{"formula": "anatase (titania)", "case": "nitrogen dopant on an oxygen site, overall spin moment 0 μB when the defect charge is +5, 1 μB when it is +4", "xc": "DD-r²SCAN", "remark": "it has rearranged away from the named sites; one charge is never the lowest (negative U); from an extrapolated curve; such barriers missed their lab check, and real ones can be far lower", "classical capture barrier from the configuration-coordinate curves (electron capture at charge +5) [eV]": 0.01}